compound, system, theory, lowest harmonic normal-mode frequency within the band [1/cm], harmonic wavenumber of the highest mode in the band [1/cm]
"Si(100)-(2×1), with one NH2 and one H on each dimer, and every NH2 on the same side of the row", "band of the rock of NH2 bonded to Si (4 modes per cell) at the reacting site before the step N-H* + MoO2Cl2 → N-MoO2Cl* + HCl, 1.2 nm² cell", r²SCAN+rVV10, 851, 865